| Compound | Symmetry | Theory | V/N [Å3/atom] |
|---|---|---|---|
| B2F8Mg | C2/m, No. 12 | PBEsol+D3(BJ) | 11 |
| Hf5Ta3V4 | I4mm, No. 107 | MS0 | 18 |